{"compound": "a Ga vacancy with added 3 H near the interface of SiO2 on the polar faces of GaN", "system": "3.3 Å into the GaN from interface 1, the Ga face, (0001), of GaN against SiO2", "method": "HSE06", "remark": "one site in one model; the defect moves or rebonds away from this site; not checked against measurements", "binding energy (positive if bound) relative to 3 separate atoms of interstitial H 4.8 Å into the GaN (Fermi level at the VBM of GaN) [eV]": 3.10}